Q: What does r2SCAN+rVV10 give for Sn2AsPS6 (R3)?
A: The reciprocal of the direction-averaged inverse hole effective mass is 0.750 m₀ and the max. Γ phonon freq. (computed cell) is 556.1 1/cm.